Calculated properties

According to PBEsol ΔSCF on r²SCAN+rVV10 geometries, a surface Si atom (bonded to 4 Ni and Si, and to Cl of the adsorbate; 0.1 Å above the adsorbate-free surface's top heavy atom) beside reacted SiMe3Cl (split into C3H9Si (on Si) and Cl (on Si)) on bare, unpassivated NiSi(010) (space group No. 62, Pnma setting, b shortest) (adsorbed at a surface density of 0.89 × 10¹⁴ per cm²) (remark: its lab check passed, but had no case like this; the thin slab distorts; the surface is metastable, as it has a lower form; other products may be lower) has a binding energy of the Si 2p3/2 photoemission line (zero at the Fermi level, calibrated using one measured line) of 100.01 eV and a Si 2p3/2 core-level shift with respect to the substrate line of 0.25 eV.
According to HSE06 ΔSCF on r²SCAN+rVV10 geometries, a surface Si atom (bonded to 3 O, and to C of the adsorbate; 1.9 Å below the adsorbate-free surface's top heavy atom) beside reacted 3-hexyne (turned into C7H13 (with CH3 from the slab, on Si)) on SiO2 (amorphous, Si-CH3 coverage 4.1 nm⁻²) (adsorbed at a surface density of 0.69 × 10¹⁴ per cm²) (remark: its lab check passed, but had no case like this; one small patch, and a learned potential made the glass; other products may be lower) has a Si 2p3/2 BE (vs. E_vac of the adsorbate-free surface, one-point calibration to experiment) of 107.25 eV and a Si 2p3/2 core-level shift with respect to the substrate line of -0.85 eV.